DFT-r2SCAN predicts that tetragonal HfTa2Pd9 (I4/mmm) has a CIELAB lightness L* of 77, a CIE 1976 a* coordinate of 2, a color parameter b* of -3 and a chroma (C*_ab) of 3. DFT-r2SCAN predicts that tetragonal Sr5Mg4Ag (P4/mmm) has a shear elastic modulus of 11.7 GPa, a Young's modulus of 29.8 GPa, a lateral contraction ratio ν of 0.27, a density of 3.03 g/cc, a bulk modulus under hydrostatic loading of 22.0 GPa and a universal elastic anisotropy index of 1.1. DFT-r2SCAN predicts that tetragonal Co8Rh (I4/mmm) has a closest Co–Co contact distance of 2.46 Å and a shortest Co–Rh distance of 2.54 Å. r2SCAN+rVV10 predicts that orthorhombic Ba2TeS (Pmmn) has a B_0 of 38 GPa. DFT-r2SCAN gives rhombohedral CaGa3(BO3)4 (R32) a B_0 of 174 GPa. DFT-r2SCAN predicts that monoclinic Na2Bi(CO3)(PO4) (P2_1/m) has an average QTAIM charge of Na of 0.90 e, an average QTAIM charge of Bi of 2.03 e, an average QTAIM charge of C of 2.35 e, an average QTAIM charge of P of 3.85 e and an average QTAIM charge of O of -1.43 e. DFT-r2SCAN gives tetragonal La2Cu2AsO2Se (P4mm) a shear elastic modulus of 41.7 GPa, a Young's modulus of 107 GPa, a lateral contraction ratio ν of 0.28, a density of 6.71 g/cc, a bulk modulus under hydrostatic loading of 77.8 GPa and a universal elastic anisotropy index of 0.30. DFT-r2SCAN gives cubic SrSi23 (Pm-3n) a shear elastic modulus of 54.1 GPa, a Young's modulus of 133 GPa, a lateral contraction ratio ν of 0.23, a density of 2.29 g/cc, a bulk modulus under hydrostatic loading of 83.0 GPa and a universal elastic anisotropy index of 0.07. DFT-HSE06 gives monoclinic Cs2(AsF6)F2 (C2/m) a calculated direct gap E_g^dir of 4.39 eV. r2SCAN shifted to the HSE06 gap predicts that triclinic Pb3P4O13 (P-1) has a n(589 nm, E nearly ⊥ ac) of 1.85, a refractive index at 589 nm in a direction 21° from the a axis of 1.86 and a refractive index n for 589 nm light polarised at 36° to the c axis of 1.87. DFT-r2SCAN gives orthorhombic Ti13Bi3 (Amm2) a total spin magnetization with SOC of 4.35 μB per formula unit. DFT-r2SCAN predicts that orthorhombic Pd8In2S (Immm) has a CIELAB lightness L* of 79, a CIE 1976 a* coordinate of 3, a color parameter b* of 2 and a chroma (C*_ab) of 4.